## AgF, sheet, -1% biaxial strain in its plane
hybrid DFT (HSE06) results
IP: 6.97 eV

## TiNbPd8 (space group P4/m)
DFT (r2SCAN) results
enthalpy of formation: -0.43 eV/atom

## CoAu2In (space group No. 47)
hybrid DFT (HSE06) results
remark: doubtful: it includes the strain energy of another functional's geometry
enthalpy of formation: -0.06 eV/atom

## Zn3CdHgSeTe4 (space group No. 6), ε_[010] = +1.5%, uniaxial
hybrid DFT (HSE06) results
calculated direct band gap: 0.767 eV

## Cs2AuBi (space group No. 63), +3% isotropic strain within the (100) plane
DFT (r2SCAN) results
effective mass of electrons: 0.23 m_e

## Ni3Sb (space group No. 221)
PET-OMat-S (machine-learned potential) results
enthalpy of formation: -0.13 eV/atom
experiment: Ni3Sb (δ, Pmmn): formation enthalpy -75.3 kJ/mol

## MgHf2Ni9 (space group P4/mmm), +2.4% biaxial strain in the (001) plane, other dimensions held
DFT (r2SCAN) results
magnetization M: 0.09 Bohr magnetons per atom

## Nb3W (space group No. 71), same cell size and shape as V3W
r2SCAN-L results
near-Fermi-level density of states (DOS, window half-width ≈ 0.2 eV): 0.733 states/eV per atom
average Fermi velocity: 6.845 10⁵ m/s

## SnGeSe2 (space group No. 11)
hybrid DFT (HSE06) results
remark: doubtful: it includes the strain energy of another functional's geometry
total-energy difference E − E(ordered P21/c): 8.381 meV per atom

## GdAgO2 (space group No. 194)
HSEsol results
magnetization M: 1.75 Bohr magnetons per atom

## Mo2Co5Rh (space group No. 38), +3% isotropic strain within the (010) plane
HSE03 results
near-Fermi-level density of states (DOS, window half-width ≈ 0.2 eV): 0.522 states/eV per atom
spin polarisation in the vicinity of the Fermi level: 20.80 %
maximum site-projected spin moment: 1.874 μB

## C6H4ClNO2 (space group P-1)
HISS results
calculated direct band gap: 5.072 eV

## titanium triselenide (space group No. 63)
DFT (LDA) results
remark: doubtful: it includes the strain energy of another functional's geometry
enthalpy of formation: -0.86 eV/atom

## Pt3S3TeSe2 (space group Cm), +1.6% biaxial strain in the (001) plane, other dimensions held
WC results
calculated bandgap energy: 0.00 eV

## CoPt6Sn (space group P4/mmm)
PET-OMat-S (machine-learned potential) results
elastic modulus C44: 61.39 GPa
polycrystalline Poisson's ratio ν (Hill average): 0.380
polycrystalline P-wave velocity: 3.900 km/s
transverse sound velocity vt of the polycrystalline aggregate: 1.716 km/s
ΘD (elastic): 230.2 K

## La2MnPt3As4 (space group No. 115), AFM stacking of FM (110) layers
hybrid DFT (HSE06) results
calculated bandgap energy: 0.00 eV